Q: What does r²SCAN+rVV10 give for a surface Si atom (bonded to 3 Si, and to Si of the adsorbate; 0.4 Å below the adsorbate-free surface's top heavy atom) beside reacted SiH2(NHtBu)2 (split into C8H21N2Si (on Si) and H (on Si)) on adsorbate-free Si(100) with buckled Si-Si dimers in a p(2×2) arrangement (at a coverage of 0.42/nm²) (remark: other products may be lower)?
A: The shortest bond length Si-Si is 2.34 Å, the longest bond length Si-Si is 2.39 Å and the bond length Si-Si (to the adsorbate) is 2.33 Å.

Task: estimate the r²SCAN on HSE06 geometries result for a nearest-neighbor Cd(Ga)–Mg(Ga) pair in wurtzite gallium nitride (charge -1, spin 1/2, about Cs symmetry, nucleus: N with 3 Ga at 1.91 to 1.92 Å and 1 Mg at 2.05 Å, 3.11 Å from the atom with the most spin) (remark: in a test radical the isotropic part was over 25% off the all-electron value).
Answer: isotropic ¹⁴N hyperfine coupling a 5.98 MHz and axial ¹⁴N hyperfine coupling b (A∥ = a + 2b) 3.37 MHz

Task: estimate the DD-PBE0 result for interstitial hydrogen in amorphous indium gallium tin oxide (In:Ga:Sn = 4:1:1) (model 5 (155 atoms/cell), Fermi level at E_C, reservoir ½H2) (remark: a learned potential made the glass; not checked against measurements; includes a lasting rearrangement of the glass).
Answer: formation energy at the most stable site (charge -1, as a hydroxyl beside two trapped electrons) 0.35 eV

Q: What does r²SCAN+rVV10 give for the reaction Si-O + NH3 → Si-NH2 + H-O of one molecule with one Si-O bond in amorphous La2Si2O7 (at one 1.62 Å bond picked for a low transition state, with the attacked Si bonded to 4 O, and the leaving O to 1 Si and 2 La at angles of 85° and 125° to the bond, in the product) (remark: a learned potential made the glass; other bonds change too)?
A: The Bader charge of the attacked Si is 3.19 e, the Bader charge of the leaving O is -1.30 e, the Bader charge of the molecule's N is -1.68 e and the Bader charge of the transferred H is 0.58 e.

Q: What does HISS give for Si on Hf's site next to Si on Hf's site in monoclinic HfO2 (P21/c) (net spin 0 μB at charge 0 and 1 μB at charge -1) (remark: one charge is never the lowest (negative U))?
A: The mass-weighted displacement ΔQ between the charge states (0/-1) is 6.59 amu^½ Å and the largest displacement of an atom between the charge states (0/-1) is 0.81 Å.

Task: estimate the r²SCAN with a full core hole result for an O atom (of a hydroxyl; neighbours Ga at 1.93 Å (which has 5 O), Ga at 1.93 Å (4 O); H at 0.970 Å; 0.97 Å from the defect) at interstitial H (charge +1; as a hydroxyl; nearest metals Ga at 2.5 Å, Ga at 2.5 Å, Zn at 2.9 Å, In at 3.0 Å and In at 4.0 Å) in amorphous oxide with a metal composition of In:Ga:Zn = 1:2:1 (broadened by 1 eV, energy scale aligned to the experimental peak of ZnO) (remark: such values missed their lab check; a learned potential made the glass; includes a lasting rearrangement of the glass).
Answer: onset of the O K-edge absorption (where the cross-section reaches 0.25 Mb) 534.11 eV, centroid of the O K-edge absorption (over 528 to 548 eV) 539.31 eV, peak energy of the O K-edge absorption (1st of 2 peaks) 536.2 eV and peak energy of the O K-edge absorption (2nd of 2 peaks) 539.0 eV

Q: What does r²SCAN-D4/SMD//B3LYP-D4 give for the solution-phase Si-Si bond oxidation of Si(SiH3)2(OH)-SiH3 (Si cluster model, oxidizer: H2O2, solvent: water) (1 further explicit water, etchant at 1 mol/L, an alternative to the lowest path found, one-step oxidation) (remark: this method missed its lab check)?
A: The Gibbs energy barrier at 25 °C (largest rise from the reactants or any minimum reached first) is 123.1 kJ/mol.

Task: estimate the HSE06 result for an As vacancy near the pseudomorphic In0.5Al0.5As/In0.5Ga0.5As(001) interface (0.7 Å into the In0.5Ga0.5As from interface 1, at a site bonded to 1 Al + 1 Ga + 2 In) (remark: one site in one model; one charge is only metastable; this method missed its lab check).
Answer: transition level above valence band of In0.5Ga0.5As (-1/-2) 1.18 eV, transition level below conduction band of In0.5Ga0.5As (-1/-2) -0.67 eV, transition level above valence band of In0.5Al0.5As (-1/-2) 1.4 eV and transition level below conduction band of In0.5Al0.5As (-1/-2) -0.07 eV

Q: What does r2SCAN give for Si-doped GaP (F-43m, 7.7×10²⁰ cm⁻³, 3.12% of P sites substituted) (non-SOC calculation, ordered array of neutral impurities, host at its undoped r2SCAN lattice constants) (remark: not checked against measurements)?
A: The energy of the conduction valley at L relative to the band edge (undoped host) is 0.184 eV, the change on doping in the energy of the conduction valley at L relative to the band edge is 0.006 eV, the energy of the conduction valley at Γ relative to the band edge (undoped host) is 0.486 eV and the change on doping in the energy of the conduction valley at Γ relative to the band edge is 0.107 eV.

Q: What does LDA give for t-HfO2 (P42/nmc) with 1.56% C on the anion sites and 1.56% compensating O vacancies (per O site) (Hf32CO62 cell at its equilibrium lattice parameters) (remark: the same calculation in r2SCAN+rVV10 missed its lab check; the cell is held, and may deform if free; functionals disagree widely)?
A: The mean static permittivity (at fixed strain) is 53.8, the lowest principal static permittivity (at fixed strain) is 19.0, the middle principal static permittivity (at fixed strain) is 70.1 and the highest principal static permittivity (at fixed strain) is 72.2.

Task: estimate the r2SCAN result for C on O's site in HfZrO4 (Pc) (on the O site with 1 Hf + 2 Zr neighbours at a mean 2.11 Å, net spin 0 μB at charge 0 and 1 μB at charge -1, in a metastable form at charge -1) (remark: one charge is never the lowest (negative U)).
Answer: mass-weighted displacement ΔQ between the charge states (0/-1) 5.58 amu^½ Å and largest displacement of an atom between the charge states (0/-1) 0.69 Å

Task: estimate the r2SCAN result for a freestanding NW (wire axis ∥ [100], D = 0.83 nm) of OsAl (#221) (12 atoms per unit cell, composition Al6Os6, T = 300 K, transport along the wire axis) (remark: not checked against measurements; magnetic here, unlike the bulk, perhaps spuriously; functionals differ widely on its moments; its moments gain little, and may vanish with more k-points).
Answer: ballistic conductance 7.96 G₀, ballistic conductance per cross-sectional area 1.14 ×10¹⁵ S/m², ratio to the bulk's ballistic conductance per area 0.909, ratio to the bulk's conductivity (at the same constant relaxation time) 0.565 and share of the ballistic conductance in the majority spin channel 54 %

Task: estimate the DD-PBE0 on HSE06 geometries result for P on Si's site next to Y on Hf's site in HfSiO4 (I41/amd) (charge -1, spin 1/2, about C1 symmetry, nucleus: Y with 8 O at 2.22 to 2.41 Å, part of the defect, 3.79 Å from the atom with the most spin) (remark: this charge is never the stable one).
Answer: net spin on the atom (in its Voronoi cell) 0.001 electrons

Task: estimate the LDA result for polar orthorhombic (Pca21) Hf0.5Zr0.5O2 with Ba on 3.12% of the cation sites and compensating vacancies on 1.56% of the O sites ((001) film at +1% biaxial strain, one quasi-random Zr16Hf15BaO63 cell, uniform polarization reversal through the tetragonal structure) (remark: not checked against measurements; the tetragonal structure is distorted).
Answer: switching barrier 58.2 meV per formula unit, energy of the reversed state relative to the start, with the dopants left in place 43.2 meV per formula unit and spontaneous polarization (half the charge switched along c) 47.5 μC/cm²

Task: estimate the LDA result for perovskite SrTiO3 with 2 Ca for Sr and 2 Hf for Ti in 8 formula units (one quasi-random cell, stress-free) (remark: not checked against measurements; the perovskite cell's tilts and polarity may come from its cation order).
Answer: energy relative to 0.75 perovskite SrTiO3 + 0.25 perovskite CaHfO3 111.2 meV per formula unit

Q: What does HSE06-D3(BJ)//r²SCAN+rVV10 give for the reaction O-H* + Ta(OMe)5 → O-Ta(OMe)4* + MeOH (first ligand exchange) on SiO2(101) (α-cristobalite, 4.9 single silanols/nm²) (periodic cell with a 1.63 nm² cross section) (remark: not checked against measurements)?
A: The adsorption energy before reaction (negative if bound) is -1.41 eV, the reaction energy (from the separated reactants to the separated products) is -1.02 eV, the reaction energy (from the separated reactants to the separated products, at the best site found) is -1.27 eV, the reaction energy (from the separated reactants to the adsorbed products, before desorption) is -1.93 eV and the desorption energy of the gaseous product is 0.91 eV.

Q: What does CCSD(T)//ωB97X-D3(BJ) give for the gas-phase dissociative electron attachment e⁻ + LaCl2(OEt) → LaCl(OEt) + Cl⁻ (remark: not checked against measurements)?
A: The thermochemical threshold energy at 0 K is 1.74 eV.

Q: What does r2SCAN give for t-phase Hf0.5Zr0.5O2 (space group P42/nmc) with 12.5 cation% La and 6.25 cation% Mo (0 GPa, Hf13Zr13La4Mo2O64 quasirandom supercell, single configuration) (remark: the same calculation in r2SCAN+rVV10 missed its lab check; the tetragonal cell is distorted, and is tetragonal only on average)?
A: The energy relative to the polar Pca21 phase is -22.7 meV per formula unit.

Task: estimate the r2SCAN result for an O atom (bonded to 4 In; 3.13 Å from the defect) at an O vacancy holding one H (charge +1; as H on metal; the missing O was bonded to 3 In; nearest metals In at 1.7 Å, In at 2.0 Å, In at 3.3 Å, Zn at 3.5 Å and In at 3.6 Å) in amorphous In-Zn oxide (In:Zn = 2:1) (remark: such values missed their lab check; a learned potential made the glass; includes a lasting rearrangement of the glass).
Answer: quadrupole coupling C_Q of ¹⁷O 2.28 MHz and field-gradient asymmetry η 0.82

Q: What does HISS give for an O vacancy near the interface of amorphous HfO2 on monolayer WSe2 (2.5 Å into the amorphous HfO2 from interface 1, at a site bonded to 3 Hf) (remark: one site in one model; one charge is only metastable; the defect moves or rebonds away from this site; a lower structure may be missing; the same calculation in HSE06 missed its lab check)?
A: The transition level above valence band of monolayer WSe2 (+2/+1) is 2.40 eV and the transition level above valence band of monolayer WSe2 (+2/0) is 2.02 eV.

Task: estimate the RPBE ΔSCF on r²SCAN+rVV10 geometries result for a C atom (bonded to 2 H and O, and to Si of the surface) of intact adsorbed HCHO on bare C54-TiSi2(001) (coverage 0.64 per nm²) (remark: not checked against measurements; the thin slab distorts; the surface is metastable, as it has a lower form).
Answer: core-level C 1s binding-energy shift (relative to C bonded to 2 H and O in gaseous HCHO, after adding the adsorbate-free surface's work function) -5.24 eV

Task: estimate the r²SCAN-D4/SMD//B3LYP-D4 result for the aqueous cleavage of the Si-N bond of Si(OSi(OH)3)(OH)2-NHSiH3 (a cluster model of nitride with silica on it) by F⁻ with NH4⁺ (associative mechanism, 3 additional explicit waters, preformed etchant complex at 1 mol/L) (remark: this method missed its lab check; ωB97M-V's Si-N barriers are far below those from measured etch rates).
Answer: Gibbs energy barrier at 25 °C (largest rise from the reactants or any minimum reached first) 41.8 kJ/mol and log10 of the Eyring rate per bond in s⁻¹ (25 °C, 1 mol/L of preassociated etchant) 5.5

Q: What does r²SCAN molecular dynamics give for a recoiling Al atom in AlAs (F-43m) (bonded to 4 As, 144-atom cell at 0 K, kicked along [0.27 -0.77 1], 48° from pointing at a bonded neighbour, on a line that passes 1.0 Å from the Al atom 3.9 Å ahead, one trajectory after a recoil of 10.9 eV)?
A: The kinetic energy of the struck atom (at 3.84 fs) is 10.41 eV, the kinetic energy of the struck atom (at 5.14 fs) is 10.06 eV, the kinetic energy of the struck atom (at 7.82 fs) is 9.17 eV, the kinetic energy of the struck atom (at 10.64 fs) is 8.19 eV, the kinetic energy of the struck atom (at 16.74 fs) is 6.97 eV and the kinetic energy of the struck atom (at 24.86 fs) is 6.22 eV.

Task: estimate the binary-encounter-Bethe (BEB) theory on G0W0 levels//ωB97X-D3(BJ) result for gaseous InF3(SMe2) (name: (dimethyl sulfide)trifluoroindium) (remark: not checked against measurements).
Answer: total electron-impact ionization cross section at 12 eV 0.0701 Å², total electron-impact ionization cross section at 15 eV 0.904 Å², total electron-impact ionization cross section at 20 eV 3.99 Å², total electron-impact ionization cross section at 30 eV 9.16 Å², total electron-impact ionization cross section at 50 eV 14.4 Å² and total electron-impact ionization cross section at 70 eV 16.1 Å²

Task: estimate the detailed balance with unit sticking on RPBE//rev-vdW-DF2 result for Al(N(CH3)2)2(acac) adsorbed on Al-terminated Ni2Al3(10-11) (acac: acetylacetonate) (remark: the same calculation in rev-vdW-DF2 missed its lab check on binding energies).
Answer: log10 of the desorption rate constant in s⁻¹ (200 °C) 9.4, log10 of the desorption rate constant in s⁻¹ (300 °C) 11.6 and log10 of the desorption rate constant in s⁻¹ (400 °C) 13.0

Task: estimate the PBEsol ΔSCF on r²SCAN+rVV10 geometries result for an N atom (in a molecule with no bond to the surface; bonded to 2 C and Ta; N-C 1.45 Å, N-Ta 1.98 Å) of intact adsorbed Ta(NMe2)5 on surface-hydroxylated (0001) α-Al2O3 (areal density of bridging OH = 15.3 nm⁻²) (at a coverage of 0.73/nm²) (remark: its lab check passed, but had no case like this).
Answer: core-level N 1s binding energy (from the vacuum level of the adsorbate-free surface, calibrated to one measured line) 402.84 eV

Q: What does r²SCAN on HSE06 geometries give for a nearest-neighbor Cl(C)–Ti(Si) pair in 4H-silicon carbide (#186) (4H polytype, charge 0, spin 1/2, on the quasi-cubic site of C and the quasi-cubic site of Si, about Cs symmetry, nucleus: Cl with 2 Si at 2.22 to 2.24 Å and 1 Ti at 2.41 Å, part of the defect, 2.41 Å from the atom with the most spin) (remark: the ground state is unsure)?
A: The quadrupole coupling eQVzz/h of ³⁵Cl is 19.6 MHz and the net spin on the atom (in its Voronoi cell) is 0.032 electrons.

Q: What does ωB97M-V//ωB97X-D3(BJ) give for gaseous Te(OtBu) (name: (tert-butoxo)tellurium) (remark: not checked against measurements)?
A: The adiabatic electron affinity is 1.83 eV.

Q: What does rev-vdW-DF2 give for adsorbed H2 reacting with adsorbed F to give adsorbed HF plus adsorbed H on the Al/Rh-terminated (110) surface of RhAl precovered with 9.9 F per nm² (simulation cell of 1.01 nm² in the surface plane) (remark: this method missed its lab check on clean surfaces' barriers; the surface itself rearranges; the layer rearranges into a lower form than its reference; the layer has a lower arrangement that the search missed; the barrier may be too high, as the path starts above the reactants' lowest state; the search may have missed a lower arrangement of the layer; may include a further rebuilding of the surface; only an estimate, as no saddle converged)?
A: The reverse activation barrier from the separately adsorbed products is 0.85 eV.

Task: estimate the r2SCAN result for a Zn atom (with a share of the trapped electrons; neighbours O at 1.95, 2.23 and 2.27 Å; nearest metal Ga at 2.40 Å; 1.78 Å from the defect) at an O vacancy with one H 2.7 Å away (charge -1; as H on metal; the missing O was bonded to 1 Ga and 2 Zn; the metals nearest to the vacant site are Ga at 1.4 Å, Zn at 1.8 Å, Ga at 2.9 Å, Zn at 3.4 Å and Ga at 3.7 Å) in amorphous InGaZnO4 with a low mass density of 5.53 g cm⁻³ (remark: a learned potential made the glass; metals trap two of the electrons, and in HSE06 such forms are almost never as stable as charge +1).
Answer: gain of s electrons in the atom's sphere (relative to the same atom without the defect) 0.10

Task: estimate the r²SCAN+rVV10 result for the reaction AlCl3(g) + H* → AlCl2* + HCl(g) (exchange with a surface group; the molecule's Cl atom bonds to the surface group's H atom, and the rest of the molecule stays on the surface) at a surface In atom on H-covered InN(0001) surface (3/4 ML H, 1.30 nm² supercell).
Answer: Cl-H distance at the transition state (a bond that the reaction forms) 1.48 Å, In-H distance at the transition state (a bond that the reaction breaks) 2.26 Å, Al-Cl distance at the transition state (a bond that the reaction breaks) 2.50 Å and lower bound on the transition state's imaginary frequency 438 cm-1

Task: estimate the HSE06 on r²SCAN geometries result for the O atom (of those within 4 Å) whose 1s level changes most at an O vacancy (charge +2) in amorphous oxide with a metal composition of In:Ga:Zn = 3:1:1 (remark: such values missed their lab check; a learned potential made the glass; some sites aren't minima in HSE06; some sites include a lasting rearrangement of the glass).
Answer: size of the quadrupole coupling C_Q of ¹⁷O (mean over the 4 sites where it's bonded to 3 In) 5.95 MHz, size of the quadrupole coupling C_Q of ¹⁷O (mean over the 4 sites where it's bonded to 4 In) 2.79 MHz and size of the quadrupole coupling C_Q of ¹⁷O (mean over the 5 sites where it's bonded to 1 In, 1 Ga and 1 Zn) 4.20 MHz